Computed values

According to MACE-MPA-0 (machine-learned potential), Sr2HfNbO6 (space group P4/mmm, no. 123) has a second-order elastic constant C44 of 63.29 GPa, a ν (Hill average) of 0.282, a longitudinal sound speed in the polycrystalline material of 6.490 km s⁻¹, a polycrystalline transverse sound velocity of 3.577 km s⁻¹ and a Debye temperature from elastic wave velocities of 493.2 K.
At the PET-OMat-S (machine-learned potential) level, Si3Ge7 (space group I-4m2, no. 119) shows a second-order elastic constant C44 of 57.93 GPa, a ν (Hill average) of 0.206, a hardness (Vickers, empirical estimate) of 7.173 GPa, a longitudinal sound speed in the polycrystalline material of 5.443 km s⁻¹, a polycrystalline transverse sound velocity of 3.312 km s⁻¹ and a Debye temperature from elastic wave velocities of 384.6 K.
According to vdW-DF3-opt1, chromium diphosphide (space group P-6m2, no. 187) has a second-order elastic constant C44 of 95.14 GPa, a ν (Hill average) of 0.269, a longitudinal sound speed in the polycrystalline material of 7.470 km s⁻¹, a polycrystalline transverse sound velocity of 4.199 km s⁻¹ and a Debye temperature from elastic wave velocities of 574.1 K.
At the PET-OMat-S (machine-learned potential) level, SrCoS2 (space group P4/nmm) shows a second-order elastic constant C44 of 16.82 GPa, a ν (Hill average) of 0.316, a longitudinal sound speed in the polycrystalline material of 4.739 km s⁻¹, a polycrystalline transverse sound velocity of 2.460 km s⁻¹ and a Debye temperature from elastic wave velocities of 302.5 K.